| Crystal | Symmetry | System | Theory | Result |
|---|---|---|---|---|
| orthorhombic lanthanum gallium aluminum arsenide (La2GaAl2As) | Imm2 | (010) surface plane, slab thickness = 4.3 Å | r2SCAN | density of states within about 0.2 eV of the Fermi level 0.664 states/eV per atom |
| (001) MnP-type PtSi surface | - | slab thickness = 9.0 Å | PBEsol | density of states within about 0.2 eV of the Fermi level 0.405 states/eV per atom |
| trigonal vanadium selenide (VSe2) | P-3m1 | two-dimensional structure, 3-layer-thick film | r2SCAN+rVV10 | density of states within about 0.2 eV of the Fermi level 0.775 states/eV per atom |
| 1T-CrTe2 | P-3m1 | sheet, 4 layers | rev-vdW-DF2 | density of states within about 0.2 eV of the Fermi level 0.555 states/eV per atom; spin polarisation near the Fermi level 50.88 %; largest spin moment on one atom 2.692 μB |